Computed values

Q: What does r2SCAN molecular dynamics give for one impact of a neutral 5 eV O atom on rearranged a-Si$_{3}$N$_{4}$ slab with NH$_{2}$ and NH species (perpendicular impact, aimed 1.12 Å laterally from a N atom lying 4.2 Å beneath the top and 0.41 Å from a Si atom 5.2 Å beneath the top, 0 K slab) (remark: the total energy wasn't well conserved; one trajectory, not a mean; a learned potential made the glass)?
A: The E$_{kin}$ of the remaining atoms at the final time step (274 fs) is 2.08 eV, the ΔE$_{pot}$(t$_{end}$ = 274 fs) is 0.32 eV and the accumulated damping loss E$_{damp}$ to the surrounding solid at the last time step (t = 274 fs) is 2.81 eV.